First-principles data

When C₆H₈N₂ (space group P2₁/c) (P = 4.5 GPa) is calculated with PET-MAD-S 1.6+D3(BJ) (machine-learned potential), the lowest optical phonon at the zone centre (negative if imaginary) is 98.45 cm⁻¹.